First-principles data

Formula & Symmetry & Method & Result & experimental value \\
\hline
FO$_{3}$SeYb & P2$_{1}$/c, No. 14 & r²SCAN & O 2p electron count per atom (filled states) 4.9; VBM-referenced center of mass of the occupied O 2p partial DOS -2.77 eV; F 2p electron count per atom (filled states) 5.6; VBM-referenced center of mass of the occupied F 2p partial DOS -3.55 eV & - \\
PbHfV2O8 & P-3m1 & r²SCAN & m$_{h}$* (ab plane) 2.6 m0; m$_{h}$* along c 1.2 m0 & - \\
Ba$_{2}$Br$_{2}$CdO$_{2}$ & C2/m, No. 12 & r²SCAN+rVV10 & magnitude of e²qQ/h at the Br site 22.4 MHz; max. NQR freq. (Br) 11.2 MHz & - \\
C11H13N3O8 & P-1 & r²SCAN+rVV10 shifted to the HSE06 gap & n(0) 1.65; high-frequency dielectric constant ε$_{∞}$ 2.74; refractive index at a wavelength of 589 nm 1.68; long-wavelength birefringence 0.272; birefringence Δn at 589 nm 0.292; Abbe value 36 & - \\
Ni4Ga3Al & P4/mmm & r²SCAN & real part of the dielectric function at 633 nm 2.2; absorptive part ε$_{2}$ of the complex permittivity for 633 nm light 8.4 & - \\
Ba$_{2}$InSn$_{3}$ & Cm, No. 8 & r²SCAN & DOS at E$_{F}$ with SOC 0.43 per eV per atom & - \\
Ce2C3 & I-43d & r²SCAN & G-modulus 74.5 GPa; Young's modulus E 186 GPa; Poisson's ratio σ 0.25; ρ$_{calc}$ 7.08 g/cc; incompressibility K 122 GPa; universal anisotropy factor A$_{U}$ 0.00 & density = 6.9 g/cm³ (cubic, 298 K) \\
AgLa$_{2}$Ru & Fm$\bar{3}$m, No. 225 & r²SCAN & color coordinate L* 79; a* -2; yellowness (b*) 5; C*$_{ab}$ 5 & - \\